First-principles data

NaLiZnTe2 (space group P3m1), Cu on Zn's site by r2SCAN, against HSE06's band edges -> dopant acceptor level above the valence-band top 0.60 eV, defect's deepest level, from the nearer band edge 0.60 eV